formula, symmetry, method, result
AuCuBa2Sb2, P-6m2, r²SCAN+rVV10, electric field gradient V_zz at Au 47.7 ×10²¹ V/m²; Au quadrupolar asymmetry parameter η_Q 0.00; absolute value of the nuclear quadrupole coupling constant of gold 631 MHz; highest nuclear quadrupole resonance frequency of gold 315 MHz
Pt2ZrScCa, I-4m2, r2SCAN, electric field gradient V_zz at Pt -22.4 ×10²¹ V/m²; Pt quadrupolar asymmetry parameter η_Q 0.07
Hf5Ru4Ir, P4/mmm, r2SCAN, electric field gradient V_zz at Ir -7.46 ×10²¹ V/m²; Ir quadrupolar asymmetry parameter η_Q 0.00; absolute value of the nuclear quadrupole coupling constant of iridium 147 MHz; highest nuclear quadrupole resonance frequency of iridium 73.6 MHz
Ta3TiS6, P6_322, r2SCAN, electric field gradient V_zz at Ti 5.10 ×10²¹ V/m²; Ti quadrupolar asymmetry parameter η_Q 0.59; absolute value of the nuclear quadrupole coupling constant of titanium 30.5 MHz; highest nuclear quadrupole resonance frequency of titanium 6.29 MHz; electric field gradient V_zz at S 2.24 ×10²¹ V/m²; S quadrupolar asymmetry parameter η_Q 0.17
CsAu3Se2, P-3m1, r²SCAN+rVV10, electric field gradient V_zz at Au -41.3 ×10²¹ V/m²; Au quadrupolar asymmetry parameter η_Q 0.13
AlAu2Sr2, C2/c, r2SCAN, electric field gradient V_zz at Au 26.0 ×10²¹ V/m²; Au quadrupolar asymmetry parameter η_Q 0.19
AlZn2La5, I4/mcm, r2SCAN, electric field gradient V_zz at Zn 2.90 ×10²¹ V/m²; Zn quadrupolar asymmetry parameter η_Q 0.17; absolute value of the nuclear quadrupole coupling constant of zinc 8.57 MHz; highest nuclear quadrupole resonance frequency of zinc 2.56 MHz; electric field gradient V_zz at Al 0.08 ×10²¹ V/m²; Al quadrupolar asymmetry parameter η_Q 0.00
I-AuBr, -, r²SCAN+rVV10, electric field gradient V_zz at Au -32.4 ×10²¹ V/m²; Au quadrupolar asymmetry parameter η_Q 0.04; absolute value of the nuclear quadrupole coupling constant of gold 429 MHz; highest nuclear quadrupole resonance frequency of gold 215 MHz
Pu2TcPt3Si4, P-4m2, r2SCAN, electric field gradient V_zz at Tc 2.52 ×10²¹ V/m²; absolute value of the nuclear quadrupole coupling constant of technetium 7.85 MHz; highest nuclear quadrupole resonance frequency of technetium 1.31 MHz
ZnHgS2, Pmc2_1, r2SCAN, electric field gradient V_zz at Hg -6.48 ×10²¹ V/m²; Hg quadrupolar asymmetry parameter η_Q 0.37; absolute value of the nuclear quadrupole coupling constant of mercury 60.6 MHz; highest nuclear quadrupole resonance frequency of mercury 31.0 MHz
Sn3Pt12Mn, P4/mmm, r2SCAN, electric field gradient V_zz at Mn -0.16 ×10²¹ V/m²
Sn6Au2Pt, P-31m, r2SCAN, electric field gradient V_zz at Pt 6.17 ×10²¹ V/m²; Pt quadrupolar asymmetry parameter η_Q 0.00; electric field gradient V_zz at Au -3.90 ×10²¹ V/m²; Au quadrupolar asymmetry parameter η_Q 0.00; absolute value of the nuclear quadrupole coupling constant of gold 51.6 MHz; highest nuclear quadrupole resonance frequency of gold 25.8 MHz
PtY2, C2/m, r2SCAN, electric field gradient V_zz at Pt -24.5 ×10²¹ V/m²; Pt quadrupolar asymmetry parameter η_Q 0.11
Al5Ir2Ba, Immm, r2SCAN, electric field gradient V_zz at Ir 6.57 ×10²¹ V/m²; Ir quadrupolar asymmetry parameter η_Q 0.21
InIr2O6, P21/m, r2SCAN, electric field gradient V_zz at Ir -25.4 ×10²¹ V/m²; Ir quadrupolar asymmetry parameter η_Q 0.45
Eu2RbCl6, P-31m, r²SCAN+rVV10, electric field gradient V_zz at Rb 0.85 ×10²¹ V/m²; Rb quadrupolar asymmetry parameter η_Q 0.00; absolute value of the nuclear quadrupole coupling constant of rubidium 2.74 MHz; highest nuclear quadrupole resonance frequency of rubidium 1.37 MHz; electric field gradient V_zz at Cl -2.50 ×10²¹ V/m²; Cl quadrupolar asymmetry parameter η_Q 0.28
IrRhFe2, P4/mmm, r2SCAN, electric field gradient V_zz at Ir 0.88 ×10²¹ V/m²; Ir quadrupolar asymmetry parameter η_Q 0.00
IrRhHf, P6_3/mmc, r2SCAN, electric field gradient V_zz at Ir -8.66 ×10²¹ V/m²; Ir quadrupolar asymmetry parameter η_Q 0.00; absolute value of the nuclear quadrupole coupling constant of iridium 171 MHz; highest nuclear quadrupole resonance frequency of iridium 85.4 MHz
CaPdIrO6, P-31c, r2SCAN, electric field gradient V_zz at Ir 9.29 ×10²¹ V/m²; Ir quadrupolar asymmetry parameter η_Q 0.00
Pt2Hf3Si3, Cmcm, r2SCAN, electric field gradient V_zz at Pt 9.99 ×10²¹ V/m²; Pt quadrupolar asymmetry parameter η_Q 0.99
PbAuF4, P-1, r²SCAN+rVV10, electric field gradient V_zz at Au -6.22 ×10²¹ V/m²; Au quadrupolar asymmetry parameter η_Q 0.60; absolute value of the nuclear quadrupole coupling constant of gold 82.2 MHz; highest nuclear quadrupole resonance frequency of gold 43.5 MHz
La12RhIr6, R-3, r2SCAN, electric field gradient V_zz at Ir -23.4 ×10²¹ V/m²; Ir quadrupolar asymmetry parameter η_Q 0.52; absolute value of the nuclear quadrupole coupling constant of iridium 462 MHz; highest nuclear quadrupole resonance frequency of iridium 241 MHz
IrZrHf2, P4/mmm, r2SCAN, electric field gradient V_zz at Hf 4.64 ×10²¹ V/m²; absolute value of the nuclear quadrupole coupling constant of hafnium 378 MHz; highest nuclear quadrupole resonance frequency of hafnium 81.0 MHz
Hg4SrBa, P6/mmm, r2SCAN, electric field gradient V_zz at Hg 34.2 ×10²¹ V/m²; Hg quadrupolar asymmetry parameter η_Q 0.00